## KLaHf2O6 [P4/mmm], at 6 GPa
r²SCAN+D3(BJ)-ATM results
cell volume per atom: 13.3 Å³ per atom

## Sn3Si3N8 [C2, #5]
SevenNet-0 (machine-learned potential) results
cell volume per atom: 12.5 Å³ per atom